Calculated properties

Formula; Symmetry; Case; Method; Result
Ti2Ir3Au; P4/nmm; -; r2SCAN meta-GGA; "density ρ 15.69 g/cc; energy of cohesion 6.28 eV atom⁻¹; Fermi-level density of states 0.465 per eV per atom"
SmIr₄B₄; P4₂/n, no. 86; -; r2SCAN meta-GGA; "density ρ 13.83 g/cc; E_hull (compound itself excluded from the hull) -26 meV/atom; Fermi-level density of states 0.25 per eV per atom"
LiBC; P63/mmc; (0001) surface; r2SCAN+rVV10; specific surface energy 1.42 J/m2
InHf₂Te₄; R3m, no. 160; -; r2SCAN+rVV10; volume 30.0 Å³/atom
PbThI6; P-31c; -; r2SCAN+rVV10; theoretical minimum vertical gap between the valence and conduction bands 3.31 eV
Si: silicon with 2 B and 1 N added, and 2 Si removed, in charge state −1, structure 167e0f; -; -; PBEsol; energy change from the start -2.15 eV
SiGeO₄ with the LAU topology and 2 CF₂ bridges; -; -; PBE perturbation theory for the electronic part and Born charges, with r2SCAN-D4 force constants; static dielectric constant (k value) 3.98
scotlandite (PbSO₃); -; -; r2SCAN meta-GGA; theoretical minimum vertical gap between the valence and conduction bands 3.75 eV